Crystal; Space group; Case; Theory; Result
C9GeMo2Si6W2; Cm, no. 8; two widely spaced dopants; rVV10; density of states within about 0.4 eV of the Fermi energy 0.391 states/eV per atom
FeGeNi; P-62m, no. 189; -; DFT-PBEsol; total magnetic moment per atom 0.71 μB/atom